Q: What does r2SCAN give for monoclinic Ni₂Hf₄S [No. 12]?
A: The interband ε2 at 3 eV is 13 and the interband ε2 at 5 eV is 9.4.